According to RPBE//r²SCAN+rVV10, the etch step (*O)3Si(CH3) + HF(g) + HF(g) → (*O)3SiF + CH4(g) + HF(g) (HF replacing CH3, with a second HF as the proton's relay) on amorphous SiO₂ surface bearing 4.1 Si-CH₃ groups per square nanometer (at the Si that starts bonded to O at 1.62, O at 1.64, O at 1.67 and C at 1.85 Å, whose 1.85 Å bond breaks, 1.45 nm² cell) (remark: not checked against measurements; one patch of a glass that a learned potential made; one site of one small amorphous model) has a ΔE_ads of the co-adsorbed reactant pair (negative if favorable) of -0.45 eV. According to RPBE//r²SCAN+rVV10, the etch step (*Si)2(*SiH)SiF + HF(g) + HF(g) → (*Si)2SiF2 + *SiH2 + HF(g) (HF breaking the Si-Si dimer bond, with a second HF as the proton's relay) on silicon (100)-(2×1) with a single hydrogen on each dimer atom (1.18 nm² cell) (remark: not checked against measurements) has a pre-reaction coadsorption energy of both molecules, negative when bound of -0.26 eV and a ΔE (separated reactants → separated products, best site) of -0.97 eV. According to r²SCAN+rVV10, the etch step (*N)2(*NH)SiF + HF(g) + HF(g) → (*N)(*NH)SiF2 + *NH + HF(g) (HF breaking the Si-N back bond (to *N), with a second HF as the proton's relay) on OH/NH-terminated β-Si₃N₄(0001) (6.0 OH/nm², 6.0 NH/nm²) (1.50 nm² cell) (remark: not checked against measurements; the surface is metastable, as it has a lower form) has a ΔE_ads of the co-adsorbed reactant pair (negative if favorable) of -1.05 eV, a ΔE_rxn with reactants and products at infinite separation of -0.13 eV, an overall reaction energy at the best site identified (reactants and products both separated) of -0.28 eV and an E(adsorbed products) − E(separated reactants) of -0.43 eV. According to rev-vdW-DF2//r²SCAN+rVV10, the etch step (*NH)(*O)SiF2 + HF(g) + HF(g) → (*O)SiF3···*NH2 + HF(g) (HF adding across the Si-N back bond, with a second HF as the proton's relay; once the site has reacted with 1 HF) on amorphous Si2N2O with 1.7 NH2, 3.4 OH and 3.4 NH per nm² (at the Si that starts bonded to F at 1.58, F at 1.60, O at 1.62 and N at 1.68 Å, 1.18 nm² cell) (remark: not checked against measurements; one patch of a glass that a learned potential made; one site of one small amorphous model; the surface is metastable, as it has a lower form) has a ΔE_ads of the co-adsorbed reactant pair (negative if favorable) of -1.24 eV and an overall reaction energy at the best site identified (reactants and products both separated) of -0.48 eV.